Computed values

| Formula | Symmetry | Theory | CBM effective mass [m0] |
|---|---|---|---|
| AsCl$_6$CsTl$_2$ | R$\bar{3}$, rhombohedral | r2SCAN+rVV10 | 3.10 |
| F$_6$INa | R$\bar{3}$, rhombohedral | DFT (r2SCAN) | 4.00 |
| BiP$_2$S$_6$Tl | P2$_1$, monoclinic | DFT (r2SCAN) | 2.50 |
| rubidium erbium plutonium sulfide Rb$_3$Er$_3$PuS$_8$ | R$\bar{3}$m, rhombohedral | r2SCAN+rVV10 | 9.30 |
| rubidium silver iron bromide RbAgFeBr$_5$ | C2/c, monoclinic | r2SCAN+U+rVV10 | 15.00 |
| intermetallic CsKZnSn | P2$_1$/m, monoclinic | DFT (r2SCAN) | 0.96 |
| thallium strontium vanadium oxide Tl$_2$SrV$_2$O$_7$ | R32, rhombohedral | DFT (r2SCAN) | 6.20 |
| CsO$_8$S$_2$Tl | P$\bar{3}$, trigonal | DFT (r2SCAN) | 1.90 |